Simulation summary

Task: estimate the rev-vdW-DF2 result for the transition state for diffusion of N into the stepped Ru(10-15) surface (N loading 4.9 atoms/nm² (5 per cell), one atom—the most weakly bound—between its preferred sites ≤ 2.15 Å and 2.15–4.3 Å deep, rest of the layer on the surface).
Answer: N height above the topmost atoms of the clean surface -3.14 Å, closest nitrogen–ruthenium contact distance 1.82 Å, distance from N to its nearest N neighbor in the adlayer 4.24 Å and atoms-in-molecules (AIM) charge of nitrogen -0.92 e

Q: What does rev-vdW-DF2 give for the transition state for N diffusion into the Si-terminated tetragonal WSi2(112) surface (N loading 4.8 atoms/nm² (4 per cell), one atom—the most weakly bound—between its preferred sites ≤ 2.15 Å and 2.15–4.3 Å deep, rest of the layer on the surface)?
A: The N height above the topmost atoms of the clean surface is -2.94 Å, the closest nitrogen–silicon contact distance is 1.80 Å, the closest nitrogen–tungsten contact distance is 1.99 Å, the distance from N to its nearest N neighbor in the adlayer is 4.25 Å and the atoms-in-molecules (AIM) charge of nitrogen is -2.08 e.

Task: estimate the rev-vdW-DF2 result for subsurface N interstitial at the Si-terminated ZrSi2(021) surface (axes c < a < b, the most weakly bound atom of an adsorbed layer of 4.9 N atoms/nm² (3 per cell), with the others left on the surface, most stable site 2.58 to 5.16 Å deep).
Answer: N height above the topmost atoms of the clean surface -3.98 Å, closest nitrogen–silicon contact distance 1.72 Å, closest nitrogen–zirconium contact distance 2.13 Å, distance from N to its nearest N neighbor in the adlayer 5.68 Å and atoms-in-molecules (AIM) charge of nitrogen -2.04 e

Task: estimate the rev-vdW-DF2 result for N_ad on the (100) face of Mo (5.0 N/nm² adlayer (4 per cell), weakest-bound atom in its most stable position, in the presence of the other adatoms).
Answer: N height above the topmost atoms of the clean surface 0.53 Å, closest nitrogen–molybdenum contact distance 2.07 Å, distance from N to its nearest N neighbor in the adlayer 4.45 Å and atoms-in-molecules (AIM) charge of nitrogen -1.39 e

Task: estimate the rev-vdW-DF2 result for atomic N adsorbed on stepped Rh(211) (9.9 N/nm² adlayer (7 per cell), weakest-bound atom in its most stable position, in the presence of the other adatoms) (remark: metastable, as a structure with two adatoms bonded lies lower).
Answer: N height above the topmost atoms of the clean surface -0.25 Å, closest nitrogen–rhodium contact distance 1.92 Å, distance from N to its nearest N neighbor in the adlayer 2.71 Å and atoms-in-molecules (AIM) charge of nitrogen -0.71 e